{"formula": "Ag9AlS6", "sg": "P1", "xc": "DFT-r2SCAN", "E_form [eV/atom]": -0.3}
{"formula": "Ni13Al4Sb2Si2O28", "sg": "C2/m", "xc": "r²SCAN+U", "E_form [eV/atom]": -1.9}
{"formula": "Sc2CoNiIn4", "sg": "Amm2", "xc": "DFT-r2SCAN", "E_form [eV/atom]": -0.3}
{"formula": "Yb2Zr2O5Se2", "sg": "I4/mmm", "xc": "DFT-r2SCAN", "E_form [eV/atom]": -3.1}